According to r²SCAN+rVV10, CaTe2 in I4/mcm has a bulk modulus B0 of 41 GPa.

According to r2SCAN, Ca2Ag2Zn3 in C2/m has a bulk modulus B0 of 56 GPa.

According to r2SCAN, Pt7Al2Sn in I4/mmm has a bulk modulus B0 of 199 GPa.

At the r²SCAN+rVV10 level, BaMgBiH in P3m1 shows a bulk modulus B0 of 35 GPa.

At the r2SCAN level, Sr2Ca6Ru in Fm-3m shows a bulk modulus B0 of 16 GPa.

According to r2SCAN, Ca2TiSnSi2O10 in P-1 has a bulk modulus B0 of 128 GPa.

According to r2SCAN, Ba4YZn5 in P4/mmm has a bulk modulus B0 of 28 GPa.

At the r²SCAN+U level, Li4CrPaO6 in C2 shows a bulk modulus B0 of 95 GPa.

According to r2SCAN, PdAu2 in C2/m has a bulk modulus B0 of 164 GPa.

At the r2SCAN level, SrNiSnGe2 in I4mm shows a bulk modulus B0 of 76 GPa.

At the r2SCAN level, Ba2In2Al in C2/m shows a bulk modulus B0 of 29 GPa.

According to r2SCAN, Pd12AuB4 in Im-3 has a bulk modulus B0 of 164 GPa.

At the r2SCAN level, YScPd2 in P4/mmm shows a bulk modulus B0 of 107 GPa.

At the r2SCAN level, Mg6PtAg in R-3m shows a bulk modulus B0 of 66 GPa.

At the r2SCAN level, Zr4RuCu in P4/mmm shows a bulk modulus B0 of 126 GPa.

At the r2SCAN level, ScNbGe in P4/nmm shows a bulk modulus B0 of 120 GPa.

At the r2SCAN level, CaCu5-type YNi5 shows a bulk modulus B0 of 164 GPa.

According to r2SCAN, NdCuS2 in P21/c has a bulk modulus B0 of 81 GPa.

At the r2SCAN level, YScPdAg in P4mm shows a bulk modulus B0 of 92 GPa.

According to r2SCAN, Zr2TaRh in P4/mmm has a bulk modulus B0 of 157 GPa.

According to r2SCAN, Ca3Zn11 in Immm has a bulk modulus B0 of 63 GPa.

According to r²SCAN+rVV10, C8H2CdCl2O4 in P21/c has a bulk modulus B0 of 16 GPa.

At the r2SCAN level, Ca2MgIn in Cmcm shows a bulk modulus B0 of 33 GPa.

According to r2SCAN, Mg2Ir2Ge in Immm has a bulk modulus B0 of 132 GPa.